According to HSE06, KIrTe<sub>2</sub> (P-3m1) has an atomic volume of 28.1 Å³/atom.
According to PBEsol+DMFT, Sc<sub>2</sub>HfRu<sub>2</sub> (P-3m1) has a maximum long-time d-shell magnetic moment in the paramagnetic phase of 0.029 Bohr magnetons, a maximum instantaneous local moment of a d shell of 1.435 Bohr magnetons and a ratio of the quasiparticle effective mass to the band mass of 1.031.
At the LDA level, Zr<sub>3</sub>C<sub>2</sub>P (P6<sub>3</sub>/mmc) shows a ΔH<sub>f</sub> of -1.12 eV atom⁻¹.
At the PET-OMAD-S (machine-learned potential) level, PtAg (P-6m2) shows a bulk elastic modulus of 180 GPa.